Crystal  Symmetry  Case  Method  Remark  Result
clean Si(001)-(2×1) under −1.5% biaxial strain  -  neutral Ga atom on Si's site, 2.29 nm² surface cell  r2SCAN+rVV10  this method missed its lab check; includes a rearrangement of the surface; may include the trapping of the dopant's carrier  segregation energy from the ninth atomic layer to the fourth atomic layer (between the dimer rows) (negative if favourable) -0.19 eV; segregation energy from the ninth atomic layer to the fourth atomic layer (under a dimer row) (negative if favourable) -0.23 eV
AlI2_ads on molybdenum (111)  -  -  rev-vdW-DF2  this method missed its lab check  formation energy (against Al(s), HI(g) and H2(g)) -5.32 eV
amorphous Si2N2O with 1.7 NH2, 3.4 OH and 3.4 NH per nm²  -  GeCl4 adsorbed, 1.18 nm² cell  transition-state theory on rev-vdW-DF2//r2SCAN+rVV10  not checked against measurements; includes a surface proton's move; one patch of a glass that a learned potential made; the slab has a lower form  Arrhenius activation energy of molecular desorption (250 °C) 0.49 eV; log10 of the rate constant of molecular desorption in s⁻¹ (150 °C) 11.7; log10 of the rate constant of molecular desorption in s⁻¹ (250 °C) 12.8
amorphous InGaZnO4 with a low mass density of 4.75 g cm⁻³  -  H atom (neighbours Ga at 1.62 Å (which has 3 O), Zn at 1.92 Å (4 O); nearest O at 2.48 and 2.65 Å) at an O vacancy holding two H (charge +2; as one H on metal and a hydroxyl; the missing O was bonded to 2 In, 1 Ga and 1 Zn; nearest metals Zn at 2.0 Å, Ga at 2.1 Å, In at 2.6 Å, In at 2.7 Å and Ga at 3.3 Å)  DFT-r2SCAN  such values missed their lab check, which had only other elements; a learned potential made the glass  quadrupole coupling C_Q of ²H 0.071 MHz; field-gradient asymmetry η 0.18
tetragonal (P42/nmc) Hf0.5Zr0.5O2 with Be on 3.12% of the cation sites and compensating vacancies on 1.56% of the O sites  -  clamped to the polar phase's (111) plane at 0% biaxial strain, in its own lowest orientation, one quasi-random Zr16Hf15BeO63 cell  DFT (LDA)  not checked against measurements  mean optical permittivity 5.29
gas-phase reaction HfI4 + Si(OCH3)(OSiH3)3 → Hf(OSi(OSiH3)3)I3 + CH3I  -  second reactant: a molecular model of a methoxy group; surface modeled: silica  ωB97X-D3(BJ)  -  reaction entropy at 298 K and 1 bar -30.1 J/(mol K); zero-point contribution to the reaction enthalpy -3.8 kJ/mol
gas-phase dissociative ionization e⁻ + W(SiMe3)F5 → W(SiMe3)F4 + F⁺ + 2 e⁻  -  -  B2GP-PLYP-D3(BJ)//ωB97X-D3(BJ)  not checked against measurements  thermochemical threshold energy at 0 K 21.65 eV
Rh(111)-supported W6 cluster  -  adsorbed without reacting with the surface  DFT-PBEsol  the same calculation in r2SCAN+rVV10 missed its lab check; a larger cell may hold a lower, longer shape  energy of the heaped or upright form less the flat-lying form 0.67 eV
Ni  Fm-3m  in shear on (110) along [1-10], other stresses relaxed  DFT-PBEsol  -  stiffness of the softest long-wavelength acoustic wave (at 17.5% shear strain) 4.6 GPa
amorphous Si3N4 surface with 4.3 NH2 nm⁻² and 4.3 NH nm⁻²  -  reaction N-H* + HfCl4 → N-HfCl3* + HCl at a full inhibitor layer of butylamine (bound by BuNH2 → C4H11N*; 1.7 per nm²), 1.16 nm² supercell, gas pressure 10 Pa  transition-state theory on HSE06-D3(BJ)//r2SCAN+rVV10  not checked against measurements; its edge-sharing tetrahedra may be unusually reactive; no saddle was found; one patch of a glass that a learned potential made; the products lie above the transition state; the slab has a lower form; with estimated vibrations  log10 of the net rate per site in s⁻¹, ignoring competing reactions (150 °C) 3.3; log10 of the net rate per site in s⁻¹, ignoring competing reactions (250 °C) 4.1; log10 of the net rate per site in s⁻¹, ignoring competing reactions (350 °C) 4.1
monoclinic hafnium oxide  P21/c, No. 14  Co substituting for Hf, μ_tot(q = 0) = 5 μB, μ_tot(q = -1) = 4 μB  DFT-HSE06  the same atoms are lower as another defect; the host also self-traps holes; such energies were too low in their lab check  vertical photoionization energy (hole release from charge 0) 2.12 eV
the gas-phase dissociative ionization e⁻ + IrF(NH2) → Ir(NH2)⁺ + F + 2 e⁻  -  -  ωB97M-V//ωB97X-D3(BJ)  not checked against measurements; a ground state's spin is unsure  thermochemical threshold energy at 0 K 12.73 eV
gaseous RuH3⁻  -  singlet, anion of: ruthenium trihydride  ωB97M-V//ωB97X-D3(BJ)  a ground state's spin is unsure  electronic energy of the triplet relative to the singlet 0.10 eV; electronic energy of the quintet relative to the singlet 0.57 eV
zinc blende aluminum phosphide  -  O substituting for P, q = -1, O relaxed off-site, no electron–phonon scattering, defect density 1e20 cm⁻³  HSE06 (partly with r2SCAN force constants) + T-matrix and Boltzmann transport  the same calculation in r2SCAN missed its lab check on dopants that give free carriers; the defect's scattering is probably a little low  reduction of the lattice thermal conductivity at 300 K 54 %; added thermal resistivity at 300 K 11 m K/kW
a-In–Ga–Zn–O with cation ratio In:Ga:Zn = 2:3:1  -  O atom (bonded to 3 Ga at 1.85 to 1.93 Å), non-defective cell, melt-quench realization 2  HSE06 on r2SCAN geometries  such values missed their lab check; a learned potential made the glass  quadrupole coupling C_Q of ¹⁷O 4.92 MHz
cubic germanium  Fd-3m, No. 227  C dopant on the Ge lattice site at the Shockley partial with 30° between its line and Burgers vector, Burgers vector 1/6⟨112⟩, line along ⟨110⟩, glide plane (111), core structure: glide set, with its core atoms paired along the line, one defect per 16.1 Å of line  DFT-r2SCAN  -  distance from C to its nearest atom (in the bulk, charge 0) 2.1 Å; Löwdin charge of C (in the bulk, charge 0) -0.61 e; relaxation volume (in the bulk, charge 0) -27.0 Å³
Al(C2H5)3Cl* → Al(C2H5)3* + Cl* on the Al-terminated θ-CuAl2(001) surface  -  -  RPBE//rev-vdW-DF2  the saddle is mainly another motion than the bond's breaking  activation barrier from the adsorbed reactant 0.61 eV
vacancy-compensated Pb-doped ZrO2 (monoclinic, P21/c) with 6.25% Pb on cation sites and 3.12% vacancies on O sites  -  fully relaxed Zr30Pb2O62 supercell, one special quasi-random structure  DFT-r2SCAN  not checked against measurements  energy relative to the polar Pca21 phase -14.9 meV per formula unit
rutile TaO2  P42/mnm  r2SCAN structure  r2SCAN+SOC  the lattice has imaginary phonons at 295 K in one or more functionals  product ρλ of resistivity and mean free path (constant mean free path, along a) 23.9 ×10⁻¹⁶ Ω m²; product ρλ of resistivity and mean free path (constant mean free path, along c) 6.35 ×10⁻¹⁶ Ω m²; product ρλ of resistivity and mean free path (constant mean free path, from the conductivity's mean over directions) 12.4 ×10⁻¹⁶ Ω m²
the reaction CH2CNHCH2* → CH2CNHCH* + H* on Ru(0001)  -  -  optB88-vdW//rev-vdW-DF2  not checked against measurements  reaction energy (each species adsorbed separately) -0.02 eV
Al(CH3)2F* → Al(CH3)2* + F* on Al/Ir-terminated IrAl(110)  -  -  rev-vdW-DF2  this method missed its lab check  activation barrier from the adsorbed reactant 1.17 eV; energy of the transition state relative to the gas-phase reactant -0.88 eV
bond-switch-generated a-SiO2 of normal density  -  one H2O molecule, at the bottleneck of one simulation cell, within a ring of 7 Si and 7 O, centered 2.37 Å from the nearest atom of the unperturbed glass, shortest contact H···O 1.72 Å  transition-state theory on r2SCAN+rVV10  not checked against measurements; the glass is a bond-switching model; may hold only below about 10^4 Pa; uncertain by an order of magnitude or more; a real film may be far more permeable  log10 of the permeability in mol/(m s Pa) (that cell's, dilute gas, 25 °C) -18.3
antipolar orthorhombic (Pbca) ZrO2 with Al on 6.25% of the cation sites and compensating vacancies on 1.56% of the O sites  -  clamped to the polar phase's (111) plane at 0% biaxial strain, in its own lowest orientation, one quasi-random Zr30Al2O63 cell  HSE06 on r2SCAN+rVV10 geometries  not checked against measurements  energy relative to the polar Pca21 film 18.2 meV per formula unit
AlH3I on the mixed aluminum/scandium-terminated Al3Sc (111) surface  -  -  rev-vdW-DF2  this method missed its lab check; a pose with a barely broken bond is lower; some starts fell apart, so it may be short-lived  formation energy (against Al(s), HI(g) and H2(g)) -1.63 eV